Simulation summary

Crystal & Symmetry & System & Method & Remark & Result \\
\hline
Sn$_7$In$_2$ & P-31m & - & MACE-MPA-0 (machine-learned potential) & without LO-TO splitting & highest-frequency Γ mode without LO–TO splitting 88 1/cm \\
Bi$_2$Pb$_7$ & P-31m & under biaxial strain of -1.6% in the (0001) plane & DFT-PBEsol & - & V/N 29.7 Å³ per atom \\
C$_7$H$_5$NO$_5$ & P-1 & under biaxial strain of +1.5% in the (001) plane & N12 & - & harmonic average of the effective mass of holes over crystal directions 5.696 m_e \\
ReFe5Ni & R3m & - & PBEsol+DMFT & - & largest long-lived d-shell local moment in the paramagnetic state 1.698 μB; max. instantaneous d moment 2.357 μB; quasiparticle mass enhancement 2.838 \\
C$_{14}$H$_4$S$_{12}$ & P-1 & - & MACE-MPA-0 (machine-learned potential) & doubtful: it includes the strain energy of another functional's geometry & enthalpy of formation 0.23 eV atom⁻¹ \\
CuK$_2$ & P6/mmm & - & r²SCAN+SOC & - & V/N 35.9 Å³ per atom \\
Ga$_6$Ca$_4$O$_{12}$S & I-43m & - & DFT-r2SCAN & - & optical absorption threshold at 10 per micron 4.905 eV; 589 nm reflectivity 7.676 %; refractive index at 589 nm 1.766; k at 589 nm 0.000; refractive index at 193 nm 1.667; k at 193 nm 0.913 \\
MoTa$_3$N$_2$ & P-3m1 & P-3m1-type order, 12% pairs of dissimilar atoms & GAM & - & density of states within about 0.4 eV of the Fermi energy 0.545 states/eV per atom \\
ZnBaSb$_2$ & P4/nmm & under biaxial strain of +2.4% in the (001) plane & DFT-HSE06 & doubtful & density of states within about 0.2 eV of the Fermi energy 0.116 states/eV per atom \\
LiSc$_2$CSn & P4/mmm & - & DFT-r2SCAN & - & density of states within about 0.2 eV of the Fermi energy 0.374 states/eV per atom \\
NbTiN$_2$ & P4/mmm & under biaxial strain of -1.6% in the (001) plane & DFT-HSE06 & doubtful & elastic strain energy 14.78 meV per atom \\
CoY & Cmcm & -2% [100] uniaxial strain & WC & - & density of states within about 0.2 eV of the Fermi energy 0.901 states/eV per atom; mean Fermi velocity ⟨v$_F$⟩ 1.741 10⁵ m/s; elastic strain energy 1.440 meV per atom; uniaxial stress σ (positive in tension) -1.112 GPa \\
BiCdBaNa & P4/nmm & - & DFT-HSE06 & - & calculated bandgap energy 0.00 eV \\
Na4In4Po3Te & Cm & - & DFT-PBEsol & - & enthalpy of formation -0.44 eV atom⁻¹ \\
CdCa$_5$ & C2/m & - & DFT-r2SCAN & - & density of states within about 0.2 eV of the Fermi energy 0.959 states/eV per atom; G$_H$ 7.06 GPa; isotropic Young's modulus in the Voigt–Reuss–Hill (VRH) scheme 18.48 GPa; ν$_{VRH}$ 0.308; polycrystalline longitudinal elastic wave velocity v$_l$ 3.344 km s⁻¹; S-wave velocity of the polycrystalline material 1.762 km s⁻¹ \\
CdBe$_4$Se$_2$Te$_3$ & R3m & - & SG4 & - & harmonic average of the effective mass of holes over crystal directions 0.310 m_e \\
AlY$_4$As$_5$ & I4/m & - & PET-OMAD-S (machine-learned potential) & - & C$_{44}$ 28.86 GPa; ν$_{VRH}$ 0.272; polycrystalline longitudinal elastic wave velocity v$_l$ 4.910 km s⁻¹; S-wave velocity of the polycrystalline material 2.748 km s⁻¹; elastic-constant Debye temperature T$_D$ 320.8 K \\
Rh$_7$Fe & I4/mmm & - & DFT-PBEsol & - & V/N 13.3 Å³ per atom \\
Y$_2$Sb & P4/nmm & - & vdW-DF-cx & - & enthalpy of formation -0.90 eV atom⁻¹ \\
ordered Rb$_{0.5}$K$_{0.5}$BaP & P-4m2 & - & PET-OMat-S (machine-learned potential) & - & enthalpy of formation -0.64 eV atom⁻¹ \\
HfCa$_3$GeO$_7$ & I4mm & in the Sr$_3$HfGeO$_7$ lattice & DFT-PBEsol & - & calculated smallest valence-to-conduction band gap at the same k-point 2.590 eV \\
HfLiNaTeO$_6$ & R3 & - & DFT-PBEsol & - & calculated bandgap energy 2.86 eV \\
CuV$_2$ & Fmmm & - & WC & without LO-TO splitting & highest-frequency Γ mode without LO–TO splitting 301 1/cm \\
ScLuO$_3$ & R3c & - & TASK & doubtful & harmonic average of the effective mass of holes over crystal directions 1.528 m_e \\
ordered Cd$_{0.25}$Zn$_{0.75}$O & P-4m2 & - & rSCAN & - & V/N 12.8 Å³ per atom \\
ordered Ga$_{0.4}$Al$_{0.6}$P & Cm & -1.5% [100] uniaxial strain & rSCAN & - & V/N 20.3 Å³ per atom \\
C20H12N4NiS8 & P-1 & - & PBEsol+DMFT & - & largest long-lived d-shell local moment in the paramagnetic state 0.260 μB; max. instantaneous d moment 1.015 μB; quasiparticle mass enhancement 1.156 \\
Ir$_3$Ca$_2$As$_4$ & P4mm & -1.5% [001] uniaxial strain & DFT-PBEsol & - & density of states within about 0.2 eV of the Fermi energy 0.406 states/eV per atom; elastic strain energy 1.446 meV per atom; uniaxial stress σ (positive in tension) -1.670 GPa \\
W$_3$CrTa$_4$N$_4$ & I4mm & under biaxial strain of -1.5% in the (001) plane & DFT-r2SCAN & - & length of lattice vector a 4.264 Å; unit-cell parameter c 15.69 Å; density 16.11 g/cc; average nearest-neighbor distance 2.168 Å; d$_{min}$(Cr–first shell) 2.122 Å; maximum first-shell bond length around chromium 2.122 Å \\
TaCo2Ni & I-4m2 & - & DFT-PBEsol & - & magnetization M 0.39 Bohr magnetons per atom \\
In$_3$Ta$_5$ & Cmmm & in the Zr$_5$In$_3$ lattice & DFT-HSE06 & - & calculated bandgap energy 0.00 eV \\
Cd$_3$N$_2$ & P-3m1 & - & DFT-HSE06 & - & density of states within about 0.2 eV of the Fermi energy 0.062 states/eV per atom \\